Computed values

Formula, Case, Functional, Remark, Result
amorphous TiO2 surface with an OH density of 4.1 nm⁻², "reaction O-H* + MoO2Cl2 → O-MoO2Cl* + HCl at a full inhibitor layer of butanethiol (bound by BuSH + OH* → C4H9S* + H2O; 2.7 per nm²), surface cell area 1.46 nm²", r²SCAN+rVV10, not checked against measurements; an unconfirmed saddle; one patch of a glass that a learned potential made, "transition-state energy (relative to the separated reactants) -0.60 eV; activation barrier (from the adsorbed state) 0.71 eV; shift of the transition-state energy by the inhibitor (inhibited less uninhibited surface, each at its best site) 0.27 eV"
gaseous SiClBrI, name: bromochloroiodosilyl radical, ωB97M-V without VV10//ωB97X-D3(BJ), -, dipole moment 0.55 D